Computed values

GGA-PBEsol run on FeCoAl2, (110) surface slab, roughly 8 Å in thickness, outermost Co sites occupied by Ni finished: net magnetic moment = 0.24 μB per atom